Computed values

- Mg<sub>7</sub>Zn<sub>3</sub>Ni<sub>5</sub>O<sub>15</sub> (P1, No. 1): HSE06 calculated minimum direct energy gap 4.72 eV, density 5.36 g/cc, energy above the convex hull of competing phases 29 meV atom⁻¹
- RbBaAu<sub>3</sub>(010) surface (Cmcm, No. 63): r²SCAN E<sub>surf</sub> 0.11 J m-2
- In<sub>32</sub>Te<sub>15</sub>S<sub>31</sub>Cl<sub>2</sub> (Cm, No. 8): r²SCAN average volume per atom 32.3 Å³/atom
- LaNiSn (Pnma), (101) surface: r²SCAN hydrogen adsorption energy calculated with the r²SCAN functional -0.86 eV, energy of adsorption of NH<sub>2</sub> (r²SCAN meta-GGA) -1.15 eV, r2SCAN adsorption energy of H relative to that of NH<sub>2</sub> 0.29 eV
- ScZr<sub>3</sub>N<sub>3</sub> (Pm-3m, No. 221): r²SCAN bulk modulus K 207 GPa
- ThPd3 (R-3m): r²SCAN bulk modulus K 149 GPa
- CeCoSi (Pnma, No. 62): r²SCAN (remark: the magnetic order is undecided) largest site-resolved magnetic moment 1.16 μB, saturation magnetisation μ_0M_s 0.19 T, magnitude of the spin polarisation of the Fermi-level density of states 15 %, energy of the lowest non-ferromagnetic order relative to the ferromagnetic state 3 meV per magnetic atom
- Co<sub>3</sub>GaB (Pm-3m, No. 221): r²SCAN density 8.04 g/cc, energy above the convex hull of competing phases 188 meV atom⁻¹, cohesive energy E<sub>c</sub> 4.64 eV/atom, N(E<sub>F</sub>) 0.35 per eV per atom